Computed values

copper cadmium germanium sulfide in I-42m, tetragonal | HISS+SOC | calculated band gap 2.11 eV; vs observed: Cu2CdGeS4 (orthorhombic, Pmn21): band gap = 2.05 eV